According to r2SCAN+U, CuMnCr2O6 [R3] has a Cu local moment of -0.64 μB and a Mn local moment of 2.83 μB.

According to DFT-r2SCAN, Ba4GaSn3 [Pmm2] has a Ga local moment of 0.10 μB.